crystal	symmetry	functional	result
MgMnCr4Se8	F-43m	DFT (r2SCAN)	field gradient Vzz (Mg) 0.00 ×10²¹ V/m²; field gradient Vzz (Mn) 0.00 ×10²¹ V/m²; field gradient Vzz (Cr) -0.95 ×10²¹ V/m²; field gradient's asymmetry (Cr) 0.00; quadrupole coupling size (Cr) 3.43 MHz; highest NQR line (Cr) 1.72 MHz
La2RuGa	P21/m	DFT (r2SCAN)	volume 25.7 Å³/atom
Ba2CuO2F	R-3m	DFT (r2SCAN)	electron density of states mass 3.5 m_e; effective density of conduction states at 300 K 1.7e+20 per cm³; distance to the next conduction band 1.36 eV; hole mass 13 m_e; hole density of states mass 24 m_e; effective density of valence states at 300 K 3e+21 per cm³
NiGeF6	P-31c	r²SCAN+U shifted to the HSE06 gap	refractive index at 589 nm (across c) 1.51; refractive index at 589 nm (along c) 1.52
HoPtSn	P-62m	DFT (r2SCAN)	interband ε2 (3 eV) 18; interband ε2 (5 eV) 8.3
Ca7HfN6	Ibam	DFT (r2SCAN)	distance to the next valence band 0.00 eV
SrCo(SeO4)2	R-3	r²SCAN+U	magnetic moment 0.25 μB/atom
Sc3RhSi3	C2/m	DFT (r2SCAN)	elastic constant (C11) 224 GPa; elastic constant (C12) 79.5 GPa; elastic constant (C13) 55.3 GPa; elastic constant (C22) 208 GPa; elastic constant (C23) 83.9 GPa; elastic constant (C33) 229 GPa
Sr3Co2WO9	C2/m	r²SCAN+U	sizes of spin moments (with spin-orbit coupling, Co) 2.91 μB; sizes of spin moments (with spin-orbit coupling, O) 0.08 μB; net spin moment (with spin-orbit coupling) 4.00 μB per formula unit
Y5AgS8	I-4	r²SCAN shifted to the HSE06 gap	onset of direct absorption at 1 per μm 2.93 eV; calculated onset above band gap 0.37 eV; onset of direct absorption at 10 per μm 3.54 eV; direct absorption at 589 nm 0.00 per μm; efficiency of an ideal solar cell 0.5 μm thick by direct absorption 4.6 %
TiRuCl6	P31m	r²SCAN+U+rVV10	mean Bader charge (Ti) 2.02 e; mean Bader charge (Ru) 0.96 e; mean Bader charge (Cl) -0.50 e
Co6NiPt	C2/m	DFT (r2SCAN)	log moment slope with log volume 0.46; hydrostatic bulk modulus 210 GPa
Pt5HgP	P4/mmm	DFT (r2SCAN)	permittivity at 633 nm (ε1) -3.4; permittivity at 633 nm (ε2) 30
Mg2ZnBi2	Ibam	r²SCAN+rVV10	nearest neighbours (Zn–Bi) 2.84 Å; nearest neighbours (Mg–Bi) 3.00 Å
Sn3As2Te2S4	R-3m	r²SCAN+rVV10	electrons per atom (filled shells, Te 5s) 1.9; band centre from the valence band top (filled shells, Te 5s) -11.72 eV; electrons per atom (filled shells, Te 5p) 4.0; band centre from the valence band top (filled shells, Te 5p) -3.41 eV; electrons per atom (filled shells, S 3p) 4.6; band centre from the valence band top (filled shells, S 3p) -3.78 eV
FeCu2Al3	P4/mmm	DFT (r2SCAN)	formation energy -0.25 eV/atom
Rb3AcBi2O6	P-3m1	hybrid DFT (HSE06)	calculated band gap 4.01 eV
Na3UCl7	P1	r²SCAN+U	sizes of spin moments (with spin-orbit coupling, U) 1.77 μB; net spin moment (with spin-orbit coupling) 1.90 μB per formula unit
LiPb2SbSe4	Imma	r²SCAN+rVV10	electrons per atom (filled shells, Se 4p) 4.6; band centre from the Fermi level (filled shells, Se 4p) -2.77 eV
V3W5	Im-3m	DFT (r2SCAN)	shear modulus 100 GPa; Young's modulus 268 GPa; Poisson ratio 0.34; density 15 g/cm³; hydrostatic bulk modulus 277 GPa; universal anisotropy index 0.24
ScNi5B2	Immm	DFT (r2SCAN)	mean Bader charge (Sc) 1.68 e; mean Bader charge (Ni) -0.18 e; mean Bader charge (B) -0.40 e
C12H13Fe2NO6S2	P-1	r²SCAN+rVV10	nearest neighbours (H–C) 1.09 Å; nearest neighbours (C–O) 1.15 Å; nearest neighbours (N–C) 1.43 Å; nearest neighbours (Fe–C) 1.75 Å; nearest neighbours (C–S) 1.84 Å
NaTlTe2	P-6m2	r²SCAN+rVV10	reflectance (450 nm) 25 %; reflectance (550 nm) 22 %; reflectance (633 nm) 34 %; reflectance (650 nm) 37 %
SnGe(PO4)2	C2/m	DFT (r2SCAN)	electron mass (at 14° from the normal to the ab plane) 0.45 m_e; electron mass (along b) 0.49 m_e; electron mass (at 14° from a) 0.99 m_e